DFT results

When Na6Au2O (Fm-3m) is calculated with r2SCAN meta-GGA, the calculated band gap is 0.00 eV. We ran r2SCAN meta-GGA on tetragonal HfVRh₄Zn₂ (P4/mmm) and found that its states at the Fermi level is 0.42 per eV per atom. When orthorhombic Ti₂NbIn (Cmcm) is calculated with r2SCAN meta-GGA, the nearest neighbours (Ti–Nb) is 2.74 Å and the nearest neighbours (Ti–In) is 2.84 Å. When orthorhombic Pd₃Pt₃Ge₂ (Pmmm) is calculated with r2SCAN meta-GGA, the reflectance (450 nm) is 66 %, the reflectance (550 nm) is 64 %, the reflectance (633 nm) is 62 % and the reflectance (650 nm) is 62 %. We ran r2SCAN meta-GGA on orthorhombic Ti₄Mn₃Rh (Pmmm) and found that its unscreened plasma energy of free electrons is 4.34 eV, its least unscreened plasma energy over polarisations is 4.03 eV, its lowest plasmon is 10.09 eV, its sunlight absorbed by an opaque piece is 42 %, its daylight through a 10 nm film is 21 % and its width of hyperbolic range is 0.00 eV. We ran r2SCAN meta-GGA on rhombohedral Nb₃Co₈Zn (R3m) and found that its site moments (Zn) is -0.03 μB. We ran r2SCAN meta-GGA on tetragonal Mn₂CuGa₄ (I4/mmm) and found that its colour CIELAB (L*) is 77, its colour CIELAB (a*) is 0.00, its colour CIELAB (b*) is 2 and its colour CIELAB (C*) is 2. When orthorhombic PdPt (Pmmn) is calculated with r2SCAN meta-GGA, the resistivity times mean free path along worst axis is 6.48 ×10⁻¹⁶ Ω m² and the spin polarisation of current is 3 %. We ran r2SCAN meta-GGA on orthorhombic ScSn₅ (Cmmm) and found that its interband ε2 (3 eV) is 15 and its interband ε2 (5 eV) is 4.0. When tetragonal Zr₄NiIr (I422) is calculated with r2SCAN meta-GGA, the states at Fermi level with spin-orbit coupling is 1.20 per eV per atom and the cohesive energy with spin-orbit coupling is 6.07 eV/atom. We ran r2SCAN meta-GGA on monoclinic Y₄PdPt₃ (Pm) and found that its field gradient Vzz (Pd) is -7.12 ×10²¹ V/m², its field gradient's asymmetry (Pd) is 0.39, its quadrupole coupling size (Pd) is 114 MHz and its highest NQR line (Pd) is 33.1 MHz. When LaAu8Bi3 (R3m) is calculated with r2SCAN meta-GGA, the absorption of a small sphere in water (400 to 700 nm) is 12 μm²/μm³ and the absorption of a small sphere in water (700 to 1350 nm) is 3.2 μm²/μm³. When hexagonal CaRh₃GaGe (P-6m2) is calculated with r2SCAN meta-GGA, the nearest neighbours (Rh–Ge) is 2.46 Å, the nearest neighbours (Rh–Ga) is 2.47 Å and the nearest neighbours (Ca–Ge) is 3.26 Å. We ran r2SCAN meta-GGA on La3RuAl3Sn2 (P-62m) and found that its quadrupole coupling size (Ru) is 38.5 MHz, its highest NQR line (Ru) is 11.5 MHz, its field gradient Vzz (Al) is -2.84 ×10²¹ V/m², its field gradient's asymmetry (Al) is 0.02, its quadrupole coupling size (Al) is 10.1 MHz and its highest NQR line (Al) is 3.02 MHz. When monoclinic Ni₂Te₃Se (C2/m) is calculated with r²SCAN+rVV10, the interband ε2 (0.5 eV) is 65, the interband ε2 (0.75 eV) is 48, the interband ε2 (1 eV) is 42, the interband ε2 (1.25 eV) is 36, the interband ε2 (1.5 eV) is 31 and the interband ε2 (2 eV) is 22. We ran r²SCAN+SOC on tetragonal Co₂ZnGa (P4/mmm) and found that its magnetic anisotropy constant is 2.24 MJ/m³ and its magnetic anisotropy energy is 0.33 meV per magnetic atom. We ran r²SCAN+rVV10 on C11H10O2 (P-1) and found that its hole mass (at 3° from a) is 1.3 m_e, its hole mass (at 14° from the normal to the ab plane) is 4.0 m_e and its hole mass (normal to the ac plane) is 40 m_e. We ran r²SCAN+U on YMo16O44 (P1) and found that its nearest neighbours (Mo–O) is 1.74 Å and its nearest neighbours (Y–O) is 2.35 Å. We ran r²SCAN+U+rVV10 on Na2MnSnCl6 (R3) and found that its net moment is 0.00 μB per atom. We ran r2SCAN meta-GGA on hexagonal ScInO₃ (P6₃/mmc) and found that its mean electron mass is 0.32 electron masses. We ran r2SCAN meta-GGA on FeIr5Al6 (Cmmm) and found that its nearest neighbours (Fe–Al) is 2.51 Å and its nearest neighbours (Ir–Al) is 2.54 Å. When tetragonal Y₂MgNi (P4/mmm) is calculated with r2SCAN meta-GGA, the volume is 23.5 Å³ per atom. When the 121Sb Mössbauer spectrum of Nb8Co2RhSb4 (I-42m) is calculated with r2SCAN meta-GGA, the isomer shift against InSb (Sb) is 2.25 mm/s, the quadrupole coupling (Sb) is -2.78 mm/s, the field gradient Vzz (Sb) is 6.33 ×10²¹ V/m² and the field gradient's asymmetry (Sb) is 0.02. We ran r2SCAN meta-GGA on hexagonal TiCuIn (P6₃/mmc) and found that its absorption of a small sphere in water (400 to 700 nm) is 17 μm²/μm³ and its absorption of a small sphere in water (700 to 1350 nm) is 5.2 μm²/μm³.